When ordered Ba₀.₅Sr₀.₂₅Ca₀.₂₅S [No. 10] is calculated with DFT-PBEsol, the energy of formation is -2.2 eV/atom.
We ran MACE-MPA-0 (machine-learned potential) on AgNCO [No. 63] (remark: doubtful: it includes the strain energy of another functional's geometry) and found that its energy of formation is 0.2 eV/atom.
When CoNb₃Ta₅ [No. 44] is calculated with PET-OMat-S (machine-learned potential), the energy of formation is 0.0 eV/atom.
We ran DFT (LDA) on CuNi₃Pt₁₂ [No. 123] (remark: doubtful: it includes the strain energy of another functional's geometry) and found that its energy of formation is -0.1 eV/atom.
When Ba2InSe4 [P21/m] is calculated with PET-OMAD-S (machine-learned potential), the energy of formation is -1.3 eV/atom.
When strontium orthostannate [No. 138] is calculated with SevenNet-l3i5+D3(BJ) (machine-learned potential), the energy of formation is -2.5 eV/atom.
We ran PET-MAD-S 1.6 (machine-learned potential) on AgYSi [No. 62] and found that its energy of formation is -0.7 eV/atom.
When CdK₂Cs₂P₂ [No. 166] is calculated with DFT (r2SCAN), the energy of formation is -0.5 eV/atom.
We ran r2SCAN+D3(BJ) on CdNa₄As₂ [No. 166] (remark: doubtful: it includes the strain energy of another functional's geometry) and found that its energy of formation is -0.5 eV/atom.
We ran DFT-PBEsol on Ga₂Zn₂Y [No. 129] and found that its energy of formation is -0.5 eV/atom.
When HfZr2ZnO [Cmc21] is calculated with DFT (r2SCAN), the energy of formation is -1.3 eV/atom.
When ordered Hg₀.₄Mg₀.₆Se₀.₆Te₀.₄ [No. 8] is calculated with DFT (LDA) (remark: doubtful: it includes the strain energy of another functional's geometry), the energy of formation is -0.7 eV/atom.
We ran DFT (r2SCAN) on Sn₄Ga₆PdCuCa₆ [No. 189] and found that its energy of formation is -0.6 eV/atom.
We ran DFT (r2SCAN) on NiWGe [No. 62] and found that its energy of formation is 0.0 eV/atom.
When Ga₂Ti₆O [No. 225] is calculated with DFT-PBEsol, the energy of formation is -0.9 eV/atom.
When Zr₃Hf₃GeSi₂ [No. 189] is calculated with optB88-vdW (remark: doubtful: it includes the strain energy of another functional's geometry), the energy of formation is -0.6 eV/atom.
We ran rMS-RPBEl on WSSe [No. 62] (remark: doubtful: it includes the strain energy of another functional's geometry) and found that its energy of formation is -0.6 eV/atom.
When Zn₂Cu₄Ca [No. 139] is calculated with PET-OMAD-S (machine-learned potential), the energy of formation is -0.1 eV/atom.
We ran hybrid DFT (HSE06) on Ta6AuSb [P-4m2] and found that its energy of formation is -0.1 eV/atom.
When Fe2PdPtTe8 [C2/m] is calculated with SevenNet-0 (machine-learned potential), the energy of formation is -0.3 eV/atom.
We ran DFT (r2SCAN) on TiZn₂Cu₄GeS₈ [No. 6] and found that its energy of formation is -0.7 eV/atom.
We ran SG4 on Mg2CdHgZn4Te8 [Amm2] and found that its energy of formation is -0.4 eV/atom.
We ran optB88-vdW on PtCoFeMn [No. 99] (remark: doubtful: it includes the strain energy of another functional's geometry) and found that its energy of formation is 0.0 eV/atom.
When ordered Al₀.₆In₀.₄P₀.₆Sb₀.₄ [No. 44] is calculated with r2SCAN+rVV10 (remark: doubtful: it includes the strain energy of another functional's geometry), the energy of formation is -0.4 eV/atom.
When ordered PbCd₃Se₂Te₁.₅S₀.₅ [No. 42] is calculated with DFT-PBEsol, the energy of formation is -0.4 eV/atom.
We ran MACE-MPA-0 (machine-learned potential) on Sn₄Co₃FeLa₄N₄ [No. 121] and found that its energy of formation is -0.5 eV/atom.
When ordered BaPt₂As₀.₇₅P₀.₂₅ [No. 21] is calculated with DFT (r2SCAN), the energy of formation is -0.9 eV/atom.
We ran DFT (r2SCAN) on VCuO₃ [No. 8] (remark: doubtful: it includes the strain energy of another functional's geometry) and found that its energy of formation is -1.9 eV/atom.
When NbZr₂HfN₄ [No. 166] is calculated with r2SCAN-L (remark: doubtful: it includes the strain energy of another functional's geometry), the energy of formation is -1.7 eV/atom.
We ran rev-vdW-DF2 on AuGaBrI3 [P1] and found that its energy of formation is -0.6 eV/atom.
We ran DFT (LDA) on AgBa₂SbO₆ [No. 87] (remark: doubtful: it includes the strain energy of another functional's geometry) and found that its energy of formation is -2.1 eV/atom.
We ran rSCAN on ZrPd3Hg4 [I4/mmm] (remark: doubtful: it includes the strain energy of another functional's geometry) and found that its energy of formation is -0.1 eV/atom.